[DD-RSH-CAM] GaAl7N8 (Cm, No. 8), calcium-for-aluminum substitution, an ordered alloy, on the 2a site with 4 N neighbours at a mean 1.90 Å: shortest Ca–N separation, defect charge -1 = 2.19 angstrom, magnitude of the Ca displacement from its lattice site for defect charge -1 = 0.04 angstrom